Crystal, Symmetry, Method, Result
orthorhombic ZrPd4Sb, "Cmmm, no. 65", r2SCAN, "plasma frequency ωp 4.45 eV; r.m.s. Fermi speed 5.83 ×10⁵ m/s; electrical resistivity times electron MFP 15.5 ×10⁻¹⁶ Ω m²; minimum plasma frequency 3.95 eV; ωp,max 4.83 eV; product of resistivity and electron mean free path along the most favourable axis 13.5 ×10⁻¹⁶ Ω m²"
tetragonal Sc2Ni4AlGe3, "P-4m2, no. 115", r2SCAN, minimum nickel–germanium bond distance d_min 2.25 Å; minimum nickel–aluminum bond distance d_min 2.38 Å; minimum scandium–germanium bond distance d_min 2.92 Å
YRuIn2, Cmcm, r2SCAN, atomic volume 22 A^3/atom
LaPd4Al8, I4/mmm, r2SCAN, principal EFG component Vzz at the La site 5.21 ×10²¹ V/m²; La quadrupolar asymmetry parameter ηQ 0.00; size of the La NMR quadrupolar coupling CQ 26.0 MHz; highest La NQR frequency 5.56 MHz; principal EFG component Vzz at the Pd site -5.65 ×10²¹ V/m²; Pd quadrupolar asymmetry parameter ηQ 0.39